First-principles data

Within LAK, the neutral Li_i defect in NaCl-type AsSc (32-atom cell) is found to have a density of states N(E) averaged over approximately EF ± 0.4 eV of 0.130 states/eV per atom.

The Ru_Os defect in O6Os2Rb (I41/amd) (1 in 8) was studied in SCAN (remark: doubtful: the average over energy may be far from the value at the Fermi level itself, and can even change the other way), where its density of states N(E) averaged over approximately EF ± 0.4 eV equals 0.590 states/eV per atom.

Within r²SCAN, Zr3CN2 (P-3m1) is found to have a density of states N(E) averaged over approximately EF ± 0.4 eV of 0.267 states/eV per atom.

Within rev-vdW-DF2, rocksalt HfN is found to have a density of states N(E) averaged over approximately EF ± 0.4 eV of 0.290 states/eV per atom.

MoTe8W3 (Pm) was studied in PBE+D3(BJ), where its density of states N(E) averaged over approximately EF ± 0.4 eV equals 0.312 states/eV per atom.

The Zn_Pd defect in Pd (Fm-3m) (1 in 27) was studied in GGA-PBE (remark: doubtful), where its density of states N(E) averaged over approximately EF ± 0.4 eV equals 1.392 states/eV per atom.

Within r²SCAN, the neutral P_As defect in AsNb2P (Imm2) (under +2% of biaxial strain in the (001) plane ({001} on the underlying tetragonal axes), 36-atom cell) is found to have a density of states N(E) averaged over approximately EF ± 0.4 eV of 0.255 states/eV per atom.

Within PBE+D3(BJ), Sb substituting for Te in Hf2SSe2Te (P3m1) (1 in 4) is found to have a density of states N(E) averaged over approximately EF ± 0.4 eV of 0.245 states/eV per atom.

Within r²SCAN+D3(BJ), Ag3In (C2/m) is found to have a density of states N(E) averaged over approximately EF ± 0.4 eV of 0.268 states/eV per atom.

SSc (R-3m) (under +3% of biaxial strain in the (111) plane) was studied in GGA-PBE, where its density of states N(E) averaged over approximately EF ± 0.4 eV equals 0.554 states/eV per atom.

A neutral Ti vacancy (next to 5 N and 1 O) in HfTi2N2O (I4mm) (30-atom cell) was studied in LDA, where its density of states N(E) averaged over approximately EF ± 0.4 eV equals 0.358 states/eV per atom.

HfN2Ti3 (Amm2) was studied in LAK, where its density of states N(E) averaged over approximately EF ± 0.4 eV equals 0.439 states/eV per atom.

Within r²SCAN, Co2PdPtSi4 (Pm) is found to have a density of states N(E) averaged over approximately EF ± 0.4 eV of 0.230 states/eV per atom.

Within LDA, Mo4S3Te5 (Pm) is found to have a density of states N(E) averaged over approximately EF ± 0.4 eV of 0.383 states/eV per atom.

The O_N defect (site 8 of 8) in Mo3N4W (P3m1) (4.17% O) was studied in r²SCAN, where its density of states N(E) averaged over approximately EF ± 0.4 eV equals 0.403 states/eV per atom.

Within WC, MoO8V3 (Immm) is found to have a density of states N(E) averaged over approximately EF ± 0.4 eV of 0.555 states/eV per atom, a spin polarization near the Fermi level of 41.87 % and a largest local magnetic moment (spin contribution) of 1.165 μ_B.

A sheet of HfSn2STe2Se3 was studied in GGA-PBEsol, where its density of states N(E) averaged over approximately EF ± 0.4 eV equals 0.215 states/eV per atom and its E_mix (reference: HfSn2SSe5 and HfSn2STe5 sheets of the same type) equals 3.864 meV/atom.

Within LDA (VWN), the Mn_Mo defect (site 1 of 2) in MoN (P63/mmc) (25% Mn) is found to have a density of states N(E) averaged over approximately EF ± 0.4 eV of 0.497 states/eV per atom, a spin polarization near the Fermi level of 20.27 %, a total spin magnetic moment of the cell of 2.022 μ_B and a largest local magnetic moment (spin contribution) of 1.982 μ_B.

The Sb_Ge defect (site 2 of 5) in Ge4Sn (I-4m2) (12.5% Sb) was studied in AM05, where its density of states N(E) averaged over approximately EF ± 0.4 eV equals 0.296 states/eV per atom.

Within GGA-PBE, HfIr2Si4Ti (Pm) is found to have a density of states N(E) averaged over approximately EF ± 0.4 eV of 0.500 states/eV per atom.

CGeSi2 (Pmc21) was studied in GFN1-xTB (tight binding), where its density of states N(E) averaged over approximately EF ± 0.4 eV equals 0.036 states/eV per atom.

rocksalt SeY was studied in vdW-DF (remark: doubtful), where its density of states N(E) averaged over approximately EF ± 0.4 eV equals 0.506 states/eV per atom.

W4As4I3Br (Pm) was studied in r²SCAN+D3(BJ), where its density of states N(E) averaged over approximately EF ± 0.4 eV equals 0.422 states/eV per atom and its mixing energy relative to WAsI and WAsBr in the Pm structure equals -9.098 meV/atom.

Within r²SCAN, Sb substituting for Si (next to 4 Pd and 4 Pt) in Pt2Pd2GeSi (Cm) (1 in 6) is found to have a density of states N(E) averaged over approximately EF ± 0.4 eV of 0.274 states/eV per atom.